First-principles data

Compound & Symmetry & Case & Method & Remark & Result & experimental value \\
\hline
ZnGa$_2$GeN$_4$ & I$\bar{4}$2m & biaxially strained by +1.5% in the (001) plane & GGA-PBEsol & - & atomic volume 11.5 Å³/atom & - \\
TeO$_2$ & Fdd2 & pressurized to 15 GPa & Hartree-Fock & - & calculated energy band gap 11.49 eV & TeO2 (α, P41212) at ambient pressure: optical gap = 3.75 eV \\
MgZnSi$_2$Sb$_3$P & P1 & +0.8% uniaxial deformation along [001] & r²SCAN & - & strain energy E$_s$ 0.448 meV atom⁻¹; σ (uniaxial, tension positive) 0.681 GPa & - \\
Pb$_3$SnSe$_4$ & Cmmm & - & GGA-PBEsol & without LO-TO splitting & top zone-centre optical mode 148 cm⁻¹ & - \\
GaPSe4 & P-42c & at 1 GPa & r2SCAN+D3(BJ) & - & atomic volume 26.2 Å³/atom & - \\
TiCr$_5$ & C2/m & biaxially strained by -2.4% in the (010) plane & LDA (VWN) & - & density of states within about 0.2 eV of the Fermi energy 0.667 states/eV per atom & - \\
Ca$_2$Au$_2$AsP & C2/m & - & rev-vdW-DF2 & - & atomic volume 21.7 Å³/atom & - \\
AuCu$_4$Sn & F$\bar{4}$3m & - & HSE06 & - & softest optical mode frequency at q = 0 (negative if unstable) 51.06 cm⁻¹ & - \\
Y$_2$S$_2$BrI & Pmm2 & - & r2SCAN0 & - & calculated smallest valence-to-conduction band gap at the same k-point 4.637 eV & - \\
MgCd$_2$Hg$_2$Se$_5$ & I$\bar{4}$m2 & -2.4% uniaxial deformation along [110] & vdW-DF & - & strain energy E$_s$ 1.113 meV atom⁻¹; σ (uniaxial, tension positive) -0.454 GPa & - \\
InAl5Sb6 & C222 & - & LAK & doubtful: it includes the strain energy of another functional's geometry & formation energy from the elements -0.25 eV per atom & - \\
Ga3NSb2 & Pmm2 & on the lattice of Ga3NAs2 & r²SCAN & - & average nearest-neighbor distance 2.151 Å; ⟨d⟩ from the Sb site to its 4 NNs 2.492 Å & - \\
NaInSeTe & R3m & - & r²SCAN & - & effective mass of electrons 0.15 mₑ & - \\
NbAgCu$_4$ & F$\bar{4}$3m & - & r2SCAN+SOC & - & density of states within about 0.2 eV of the Fermi energy 0.454 states/eV per atom & - \\
AgCu8 & I4/mmm & +1.6% biaxial strain in the (001) plane & BEEF-vdW & - & mean biaxial stress (tension positive) 1.422 GPa & - \\
B3N2P & I-4m2 & - & SCAN & - & formation energy from the elements -0.62 eV per atom & - \\
HfPd$_3$Zn$_2$ & P4/mmm & - & MACE-MPA-0 (machine-learned potential) & - & formation energy from the elements -0.61 eV per atom & - \\
Fe3PdN & Pm-3m & - & GGA-PBEsol & - & formation energy from the elements -0.18 eV per atom & - \\
monoclinic Ta₂ScLaO₈ & #5 & (100) plane strained biaxially by -3%, remaining dimensions unchanged & GW (G0W0 from HSE06) & - & calculated energy band gap 6.00 eV & - \\
AuGeTe$_4$ & C2/m & biaxially strained by -2.4% in the (010) plane & rev-vdW-DF2 & - & atomic volume 27.2 Å³/atom & - \\
AgMnInTe$_3$ & P1 & biaxially strained by -3% in the (100) plane & r²SCAN & - & maximum distance from Ag to its first-shell neighbors 2.796 Å; (100) out-of-plane strain 3.610 % & - \\
HfVTi$_2$N$_4$ & Pmmm & - & GGA-PBEsol & without LO-TO splitting & top zone-centre optical mode 610 cm⁻¹ & - \\
RhInBr$_6$ & C2 & - & HSE06+D3 & - & softest optical mode frequency at q = 0 (negative if unstable) 60.84 cm⁻¹ & - \\
Mn$_2$As & P4/nmm & +3% uniaxial deformation along [100] & r²SCAN & - & softest optical mode frequency at q = 0 (negative if unstable) 88.94 cm⁻¹ & - \\
RbZn$_2$BO$_3$Cl$_2$ & R32 & pressurized to 1.5 GPa & r²SCAN & - & ΔV/V$_0$ -4.995 % & - \\
SrBi$_2$Sc$_2$O$_7$ & R32 & - & HSE06 & - & calculated energy band gap 4.64 eV & - \\
ZrAuIn & P6$_3$mc & - & GGA-PBEsol & - & density of states within about 0.2 eV of the Fermi energy 0.330 states/eV per atom; ΔE relative to F$\bar{4}$3m 37.74 meV atom⁻¹ & - \\
SrAl2Se4 & I422 & - & r²SCAN & - & effective mass of electrons 0.39 mₑ & - \\
Ti$_3$Cu$_4$ & I4/mmm & biaxially strained by +2% in the (001) plane & r²SCAN & without LO-TO splitting & top zone-centre optical mode 315 cm⁻¹ & - \\
Hf$_2$RuRh & P4/mmm & - & GGA-PBEsol & - & mean ρ$_0$ × λ over crystal directions 9.946 10⁻¹⁶ Ω m²; ρλ figure of merit for basal-plane transport 10.37 10⁻¹⁶ Ω m²; ρλ product along [001] 9.199 10⁻¹⁶ Ω m²; isotropic Poisson ratio (VRH) 0.359; polycrystalline longitudinal sound velocity 4.535 km/s; v$_t$ (polycrystal) 2.128 km/s & - \\
Na$_2$Li$_2$TiO$_4$ & C2/m & - & GGA-PBEsol & without LO-TO splitting & top zone-centre optical mode 641 cm⁻¹ & - \\
Bi$_2$OS$_2$ & P4/nmm & - & r2SCAN+D3(BJ) & without LO-TO splitting & top zone-centre optical mode 484 cm⁻¹ & - \\